monoclinic Al3GaPAs3 (Pm), neutral missing aluminum atom (next to 4 As), 32-atom cell
functional: PBEsol
remark: doubtful
net spin magnetisation per cell: 0.240 Bohr magnetons
maximum local spin moment: 0.044 Bohr magnetons

Al2CS (R3m)
functional: LDA
electron band mass: 0.31 m0

PtNiGeSi (P21), (100) surface, 9.7 Å film
functional: r2SCAN
remark: doubtful: it includes the strain energy of another functional's geometry
surface energy γ: 0.70 J m-2

rhombohedral Ga2In2AsSb3 (R3m), neutral arsenic-on-indium antisite defect (site 2 of 2), 32-atom cell, from the pure elements
functional: r2SCAN
formation energy E_f: 1.44 eV

InAlPSb (R3m), neutral P vacancy, 28-atom cell
functional: B3LYP
maximum local spin moment: 0.073 Bohr magnetons

trigonal Ga3InSe3S (P3m1), substitutional aluminum on the gallium site (site 1 of 3), 1 in 12
functional: PBE0@PBE
calculated widest DOS gap near the Fermi level EF: 2.171 eV
calculated ε(lowest unoccupied) − ε(highest occupied): 2.171 eV

ScB2, (11-20) slab, about 11 Å thick
functional: PBE
WF: 3.69 eV

orthorhombic Sn2GeSiO8 (Imm2)
functional: r2SCAN
enthalpy of formation: -2.01 eV atom⁻¹